crystal & space group & functional & energy of mixing from FrNa2P and FrLi2P in the Pmmn structure [meV/atom] \\
\hline
Fr2NaLi3P2 & Pm & r²SCAN & 27.95 \\